DFT results

formula, system, theory, remark, ground-state partial charge on C from Bader analysis [e], "QTAIM charge of C in the presence of the core hole, including the hole's charge [e]", adsorbate Bader electron gain in the core-hole state (overstates charge transfer), highest minus lowest initial-state C 1s core-level shift (CLS) among like atoms [eV]
amorphous Al2O3 with 7.2 F per nm², "C atom (bonded to 3 H and C; one of 2 alike) of intact adsorbed AlMe2(OiPr), coverage 0.90 per nm²", r2SCAN on r2SCAN+rVV10 geometries, "one small patch, and a learned potential made the glass; the surface is metastable, as it has a lower form; a bond of the surface opens", 0.07, -1.08, 0.06, 0.27